DFT results

compound  space group  theory  remark  alloy formation enthalpy from the Cm parent compounds Cd2Hg3ZnS6 and Cd2Mg3ZnS6 [meV per atom]
Cd2Mg2HgZnS6  Cm  LC-ωPBE  doubtful: it includes the strain energy of another functional's geometry  -0.807